Pd4Cd3 in R-3 / PBEsol+DMFT / max. long-lived d moment (PM state): 0.008 μB / largest instantaneous d-shell moment m$_{inst}$: 0.501 μB / quasiparticle mass renormalization: 1.001
CaCu$_{2}$O$_{3}$ in Pmmn, biaxially strained by +1% in the (001) plane / PBEsol+DMFT / max. long-lived d moment (PM state): 0.823 μB / largest instantaneous d-shell moment m$_{inst}$: 0.930 μB